Calculated properties

At the r2SCAN level, the (010) surface of In₂GaAl₃P₃As₃ (Cm) (6.1 Å film) shows an electron affinity of 4.64 eV.

According to MACE-MPA-0 (machine-learned potential), 1T-PtSe2 (P-3m1) (remark: doubtful: it includes the strain energy of another functional's geometry) has a formation energy of -0.35 eV per atom.